DFT results

Pd<sub>7</sub>Se<sub>2</sub> (space group P2<sub>1</sub>/c, monoclinic), biaxially strained by -2.4% in the (010) plane by GGA-PBEsol -> longest distance from Se to its first shell of neighbours 2.750 Å, strain normal to the (010) plane 3.360 %
ordered HgS<sub>0.5</sub>Se<sub>0.5</sub> (space group Cm, monoclinic), biaxially strained by +2.4% in the (001) plane by GGA-PBEsol -> longest distance from Se to its first shell of neighbours 2.681 Å, strain normal to the (001) plane -3.125 %
ZnCd<sub>2</sub>SeTe<sub>2</sub> (space group Imm2, orthorhombic), biaxially strained by +1% in the (100) plane by r²SCAN -> longest distance from Se to its first shell of neighbours 2.695 Å, strain normal to the (100) plane -0.853 %
Ga<sub>2</sub>Tl<sub>2</sub>SeTe<sub>3</sub> (space group Fmm2, orthorhombic), biaxially strained by -1% in the (100) plane by GGA-PBEsol -> longest distance from Se to its first shell of neighbours 2.458 Å, strain normal to the (100) plane 0.489 %